Computed values

Calculations on a (102)-oriented Ce<sub>2</sub>MnSe<sub>4</sub> surface (space group P2<sub>1</sub>, No. 4) with r²SCAN yield an ionization potential of 4.38 eV.

Calculations on a (310)-oriented W<sub>2</sub>MnB<sub>2</sub> surface (space group P4/mbm, No. 127) with r²SCAN yield a work function of 4.49 eV.

Calculations on Mg3VO4 (space group Cmmm) with HSE yield a calculated least direct gap of 3.20 eV.

Calculations on Er4MgCo (space group F-43m) with r²SCAN (remark: 4f levels left out) yield a calculated band gap of 0.00 eV.

Calculations on MnF<sub>3</sub> (space group P2<sub>1</sub>2<sub>1</sub>2<sub>1</sub>, No. 19) with r²SCAN+U yield a formation energy of -2.70 eV per atom. As measured, MnF3 (C2/c) has a formation enthalpy of -1071 kJ/mol, or -2.775 eV/atom (298.15 K).

Calculations on Ti<sub>15</sub>FeC<sub>15</sub>N (space group R-3m, No. 166) (double counting: fixed, bands: pbesol, kelvin: 600) with PBEsol+DMFT at 600 K with a fixed double counting, paramagnetic yield a paramagnet's gap by DMFT of 0.0 eV, a mass enhancement by DMFT of 1.53, an electronic heat capacity coefficient γ by DMFT, per formula unit of 39.6 mJ/(mol K²), a paramagnet's largest lasting local moment along one axis by DMFT of 0.98 μB and a largest instantaneous local moment along one axis by DMFT of 1.87 μB.

Calculations on Cr(BF<sub>4</sub>)F<sub>2</sub> (space group P-42m, No. 111) with r²SCAN+U yield a net magnetic moment of 0.00 μB per atom.

With r²SCAN, we obtain for InGe<sub>3</sub>N<sub>3</sub> (space group Pm, No. 6) a density of 5.70 g/cm³, an energy above competing phases of 69 meV/atom, a cohesive energy of 4.11 eV/atom and a states at Fermi level of 0.11 per eV per atom.

Calculations on NbCrCo<sub>2</sub> (space group P4/mmm, No. 123) with r²SCAN yield a largest atomic moment of 2.69 μB, a magnetisation of 0.00 T, a size of the spin polarisation at Fermi level of 0.00 % and a lead of parallel spins over the best other order of -9 meV per magnetic atom.

Calculations on LiBeTiF<sub>7</sub> (space group P2<sub>1</sub>3, No. 198) with a learned potential, at 300 K with vibrations, on a structure that the potential relaxed and DFT didn't yield a volume at 300 K with vibrations by a learned potential of 14.25 Å³ per atom.

Calculations on Pa<sub>2</sub>PbTe (space group Fm-3m, No. 225) with r²SCAN+rVV10 yield a density of 12.01 g/cm³ and a cohesive energy of 5.21 eV/atom.

With r²SCAN, we obtain for NaTiHg (space group P-1, No. 2) a net magnetic moment of 0.00 μB per atom.